DFT results

compound  symmetry  functional  result
monoclinic B3N3I2  C2, monoclinic  HSE  calculated electronic band gap 1.91 eV
B2PS  P-3m1  r2SCAN+rVV10  magnetic moment 0.00 μ_B/atom
rhombohedral NbMoC2  R-3m, rhombohedral  r²SCAN  incompressibility 332 GPa
rhombohedral NaAgNi3O8  R-3m, rhombohedral  r2SCAN+U  maximum local magnetic moment 0.72 Bohr magnetons; spontaneous magnetization 0.00 T; energy change from FM to the most stable non-FM ordering -83 meV per magnetic atom